Calculated properties

When NiCu [P-6m2] (-3% (0001) biaxial strain, out-of-plane dimension fixed) is calculated with MEAM (force field), the strain-induced change in total energy is 29.22 meV atom⁻¹ and the mean in-plane stress σ_∥ (positive = tensile) is -15.05 GPa.
When Mg2Cd2SeTe3 [Cm] (+0.8% uniaxial strain parallel to [001]) is calculated with r2SCAN, the strain-induced change in total energy is 0.223 meV atom⁻¹ and the uniaxial normal stress (compression negative) is 0.312 GPa.
When In3Ga2P5 [R3m] (-3% biaxial strain in the (0001) plane) is calculated with GFN1-xTB (tight binding), the strain-induced change in total energy is 19.11 meV atom⁻¹ and the mean in-plane stress σ_∥ (positive = tensile) is -4.300 GPa.
We ran PBE on a sheet of Ge2SSe (-1.2% biaxial strain in its plane) and found that its strain-induced change in total energy is 2.114 meV atom⁻¹ and its average in-plane stress σ_2D (+ tensile, − compressive) is -0.658 N/m.